Simulation summary

tetragonal Ta5Ir4Pd (P4/mmm) by DFT (r2SCAN) => imaginary part of the interband dielectric function at 0.5 eV 67, imaginary part of the interband dielectric function at 0.75 eV 39, imaginary part of the interband dielectric function at 1 eV 22, imaginary part of the interband dielectric function at 1.25 eV 16, imaginary part of the interband dielectric function at 1.5 eV 14, imaginary part of the interband dielectric function at 2 eV 15